Calculated properties

Task: estimate the r2SCAN with half a core hole result for an O atom (neighbours Ga at 1.82 Å (which has 4 O), Ga at 1.91 Å (4 O), Ga at 1.92 Å (4 O); 1.84 Å from the defect) at an O vacancy (charge +2; the missing O was bonded to 1 In and 2 Ga; nearest metals Ga at 1.9 Å, Ga at 2.2 Å, In at 2.7 Å, Ga at 3.2 Å and Zn at 3.5 Å) in low-density a-InGaZnO4 model with ρ = 5.24 g·cm⁻³ (remark: such values missed their lab check; a learned potential made the glass).
Answer: shift of the onset of the O K-edge absorption (relative to the same atom without the defect) -0.63 eV and shift of the centroid of the O K-edge absorption (relative to the same atom without the defect) 0.26 eV

Task: estimate the r2SCAN with a full core hole result for an O atom (neighbours Ga at 1.81 Å (which has 4 O), In at 2.13 Å (5 O), In at 2.15 Å (7 O); 2.25 Å from the defect) at an O vacancy (charge +2; the missing O was bonded to 2 In and 2 Ga; nearest metals Ga at 2.2 Å, In at 2.6 Å, In at 2.7 Å, Ga at 2.7 Å and Ga at 3.4 Å) in indium gallium oxide (amorphous, 2 In per 1 Ga) (remark: such values missed their lab check; a learned potential made the glass).
Answer: shift of the onset of the O K-edge absorption (relative to the same atom without the defect) 0.01 eV and shift of the centroid of the O K-edge absorption (relative to the same atom without the defect) -0.45 eV

Q: What does LAK with a full core hole on r2SCAN geometries give for an O atom (neighbours Zn at 1.93 Å (which has 4 O), Zn at 1.94 Å (4 O), Zn at 1.96 Å (4 O), Zn at 2.06 Å (5 O); 3.55 Å from the defect) at an O vacancy (charge 0; the missing O was bonded to 4 Zn; nearest metals Zn at 1.5 Å, Zn at 1.6 Å, Zn at 2.3 Å, Zn at 2.4 Å and Zn at 3.6 Å) in gallium zinc oxide (amorphous, 1 Ga per 5 Zn) (remark: such values missed their lab check; a learned potential made the glass)?
A: The shift of the onset of the O K-edge absorption (relative to the same atom without the defect) is -0.06 eV and the shift of the centroid of the O K-edge absorption (relative to the same atom without the defect) is 0.24 eV.

Task: estimate the LAK with a full core hole on r2SCAN geometries result for an O atom (neighbours Ga at 1.84 Å (which has 4 O), Ga at 1.86 Å (4 O), Zn at 2.01 Å (4 O); 2.18 Å from the defect) at an O vacancy (charge +2; the missing O was bonded to 2 Ga and 1 Zn; nearest metals Ga at 2.0 Å, Ga at 2.3 Å, Ga at 2.6 Å, Zn at 2.7 Å and In at 3.4 Å) in amorphous In-Ga-Zn oxide (In:Ga:Zn = 1:4:1) (remark: such values missed their lab check; a learned potential made the glass; includes a lasting rearrangement of the glass).
Answer: shift of the onset of the O K-edge absorption (relative to the same atom without the defect) -0.48 eV and shift of the centroid of the O K-edge absorption (relative to the same atom without the defect) -0.32 eV

Task: estimate the LAK with a full core hole on r2SCAN geometries result for an O atom (neighbours Ga at 1.95 Å (which has 4 O), Ga at 1.95 Å (4 O), Ga at 1.97 Å (3 O), Zn at 2.20 Å (4 O); 2.59 Å from the defect) at an O vacancy (charge 0; the missing O was bonded to 2 Ga and 2 Zn; nearest metals Ga at 1.6 Å, Ga at 1.7 Å, Zn at 2.6 Å, Zn at 2.8 Å and Zn at 3.3 Å) in gallium zinc oxide (amorphous, 1 Ga per 2 Zn) (remark: such values missed their lab check; a learned potential made the glass; includes a lasting rearrangement of the glass).
Answer: shift of the onset of the O K-edge absorption (relative to the same atom without the defect) 0.08 eV and shift of the centroid of the O K-edge absorption (relative to the same atom without the defect) -0.36 eV

Task: estimate the r2SCAN with a full core hole result for an O atom (neighbours Zn at 1.94 Å (which has 4 O), In at 2.04 Å (5 O), In at 2.05 Å (5 O); 3.08 Å from the defect) at an O vacancy (charge 0; the missing O was bonded to 2 In and 1 Zn; nearest metals Zn at 1.7 Å, In at 1.9 Å, In at 2.1 Å, In at 3.3 Å and Zn at 3.5 Å) in amorphous In-Ga-Zn-O (In:Ga:Zn = 2:1:3) (remark: such values missed their lab check; a learned potential made the glass; it may ionize in a larger cell).
Answer: shift of the onset of the O K-edge absorption (relative to the same atom without the defect) -0.15 eV and shift of the centroid of the O K-edge absorption (relative to the same atom without the defect) 0.03 eV

Q: What does r2SCAN with a full core hole give for an O atom (neighbours Zn at 1.97 Å (which has 4 O), Zn at 1.98 Å (5 O), Zn at 2.07 Å (4 O), In at 2.16 Å (5 O); 2.86 Å from the defect) at an O vacancy (charge +2; the missing O was bonded to 2 In and 2 Zn; nearest metals In at 1.8 Å, Zn at 2.2 Å, Zn at 2.5 Å, In at 2.9 Å and Zn at 3.2 Å) in indium zinc oxide (amorphous, 1 In per 5 Zn) (remark: such values missed their lab check; a learned potential made the glass)?
A: The shift of the onset of the O K-edge absorption (relative to the same atom without the defect) is -1.79 eV and the shift of the centroid of the O K-edge absorption (relative to the same atom without the defect) is -0.01 eV.